According to PBEsol on rescaled r2SCAN geometries, an extra O atom in amorphous W2C (in one cell, at the highest saddle of the easiest endless path, with nearby atoms W 1.91, W 1.93, W 1.96 Å away, without zero-point energy) (remark: not checked against measurements; for H in metallic glasses such barriers are mostly above the measured ones; a learned potential made the glass) has an activation energy for permeation per atom relative to triplet O2 gas of 0.69 eV and an E_a,diff of 3.10 eV.
According to r²SCAN, an O atom (bonded to 1 In, 1 Ga and 1 Zn; 3.19 Å from the defect) at an O vacancy (charge 0; the missing O was bonded to 3 In; nearest metals In at 1.3 Å, In at 1.9 Å, In at 2.6 Å, In at 3.6 Å and Zn at 3.8 Å) in In-Ga-Zn oxide (amorphous, 3:1:2 metal atomic ratio) (remark: not checked against measurements; a learned potential made the glass; with the core hole its sign may differ) has an initial-state contribution to the O 1s binding energy shift from the average over O atoms in the defect-free film of -0.05 eV and an initial-state O 1s core-level binding energy shift relative to the same atom in the defect-free structure of -0.06 eV.
At the r2SCAN+rVV10 level, the reaction HfCl4 → HfCl3* + Cl* at a full inhibitor layer of 3-hexyne (bound by hexyne → C6H9* + ½ H2; 3.3 per nm²), less one molecule per cell, on bare Mo(110) (1.54 nm² cell) shows a r‡(Hf–Cl) for the reacting atoms of 2.97 angstrom, a r‡(Hf–Mo) for the reacting atoms of 3.31 angstrom and a r‡(Cl–Mo) for the reacting atoms of 3.18 angstrom.
According to HSE06, the (B_Si–B_Si) defect complex in quartz (silicon dioxide) (P3_221) (minimum-energy configuration at every charge state) (remark: the supercell may bias an open shell's anisotropy; not checked against measurements) has a lowest eigenvalue of the elastic dipole tensor in charge state -1, with the Fermi level at the VBM (positive for lattice expansion) of -7.7 eV, a middle eigenvalue of the elastic dipole tensor, charge state -1, E_F at the valence band maximum (positive for lattice expansion) of -6.8 eV and a largest eigenvalue of the defect force-dipole tensor at charge -1, with the Fermi level at the valence band edge (positive when the defect expands the lattice) of -3.1 eV.
At the rev-vdW-DF2 level, Ti5Si3(0001) slab with Si/Ti termination and a N(CH3)2 adsorbate layer (1.44 nm² of surface per periodic cell) (remark: the surface itself rearranges; a forced packing, past saturation) shows a work function at a coverage of 6.9 per nm² of 3.17 eV and a mean Bader charge per adsorbate at 6.9 per nm² of -0.63 e.
According to HSE06 on r2SCAN geometries, an O atom (bonded to 1 Ga and 2 Zn; 3.47 Å from the defect) at interstitial H (charge -1; as a hydroxyl; nearest metals Zn at 2.5 Å, Zn at 2.7 Å, Zn at 2.8 Å, Ga at 2.9 Å and Ga at 3.0 Å) in a-GaZnO (Ga:Zn = 1:2) (remark: such values missed their lab check; a learned potential made the glass; it may ionize in a larger cell; metals trap two of the electrons, and in HSE06 such forms are almost never as stable as charge +1) has an electric quadrupole coupling constant C_Q of the O-17 nucleus of 4.70 MHz.
At the harmonic transition-state theory on r2SCAN+rVV10//rev-vdW-DF2 level, the elementary step CNH* + * → CN* + H* on Al3Ti(110) with Al termination (remark: the same calculation in rev-vdW-DF2 missed its lab check on barriers) shows a log₁₀ of the forward rate constant k_f (s⁻¹) at 200 °C of 1.9, a log₁₀ of the forward rate constant k_f (s⁻¹) at 300 °C of 4.0, a log₁₀ of the forward rate constant k_f (s⁻¹) at 400 °C of 5.4 and a log10(k_rev/s⁻¹) at 300 °C, per site at unit coverages of 2.8.
According to r2SCAN-D4//ωB97X-D3(BJ), the gas-phase dissociation Mo(CO)2(PMe3) → Mo(CO)2 + PMe3 (remark: not checked against measurements; a ground state's spin is unsure) has a ΔE_diss(0 K) of 2.50 eV.
At the RPBE//rev-vdW-DF2 level, the reaction TaCl5(g) + 4/3 (CH3)2NNH2(g) → TaN(s) + CH3NCH2(g) + 2/3 HCN(g) + 5 HCl(g) (remark: this method missed its lab check, putting depositions too far uphill) shows a reaction energy (electronic) of 2.81 eV, a Gibbs reaction energy at 200 °C, all gases at 1 bar each of -0.64 eV, a Gibbs reaction energy at 300 °C, all gases at 1 bar each of -1.23 eV and a Gibbs reaction energy at 400 °C, all gases at 1 bar each of -1.82 eV.
According to ωB97M-V//r2SCAN+rVV10, SiH4 on the fully Si–CH3 terminated Si(111) surface (undissociated, 0.87 molecules/nm²) (remark: not checked against measurements) has an E_ad (negative values indicate attraction to the surface) of -0.17 eV.
According to r2SCAN + Landauer transport, the (212) twin boundary in C11b MoSi2 (remark: this method missed its lab check on pure metals' clean boundaries; sensitive to the cell, as the crystal has few channels) has a resistance-area product of 12.5 fΩ m², a mean electron reflection probability of 60.9 % and a G/A (Landauer) of 0.04865 ×10¹⁵ S/m².
According to r²SCAN, Gd on Si's site in 3C-SiC (F-43m) (charge -1) has a distance of the gadolinium atom from its nominal lattice position of 0.00 angstrom.
According to HSE06, P1 Sn3 Zr5 (P6_3/mcm) (crystal structure from r2SCAN) has a Fermi velocity averaged over the Fermi surface of 4.33 ×10⁵ m/s.
At the ωB97M-V//r2SCAN+rVV10 level, HfCl4 on an a-Al2O3 surface with an OH density of 7.2 nm⁻² (undissociated, 0.90 molecules/nm²) (remark: not checked against measurements; one small patch, and a learned potential made the glass; the surface is metastable, as it has a lower form; a bond of the surface opens) shows an E_ad (negative values indicate attraction to the surface) of -2.84 eV.
According to r²SCAN, a Zn atom (bonded to 4 O at 1.91 to 2.03 Å) in amorphous InGaZnO4 (cooled at 3 K/ps) (defect-free, quenched sample 4) (remark: such values missed their lab check; a learned potential made the glass) has an electric quadrupole interaction constant C_Q(⁶⁷Zn) of -22.9 MHz and an EFG tensor asymmetry of 0.10.
At the optB86b-vdW on r2SCAN geometries level, the Al_V defect in vanadium mononitride (VN) (P-6m2) (remark: not checked against measurements; a structure wasn't relaxed in its final electronic state) shows a defect formation energy of dissolved Al, chemical potentials fixed by bulk Al and bulk V of 2.40 eV.